With rev-vdW-DF2, we obtain for the SiIN(CH₃)₂ adsorbate on a Mo/Si-terminated (110) slab of tetragonal MoSi₂ (remark: an adsorbate has partly split; some starts fell apart, so it may be short-lived) a nearest surface Mo distance from adsorbate N of 2.25 Å, a nearest-neighbour distance from adsorbate Si to surface Si of 2.36 Å, a nearest surface Mo distance from adsorbate Si of 2.85 Å, a nearest surface Mo distance from adsorbate I of 2.80 Å, a C–N bond distance in the adsorbate of 1.48 Å and a N–Si bond distance in the adsorbate of 1.90 Å.
Calculations on adsorbed NH₂NH on Mo(321) with preadsorbed N(CH₃)₂ at 3.6 per nm² (1.11 nm² cell) with rev-vdW-DF2 yield a nearest surface Mo distance from adsorbate N of 2.15 Å, a N–H bond distance in the adsorbate of 1.03 Å and a r(N–N) within the adsorbate of 1.46 Å.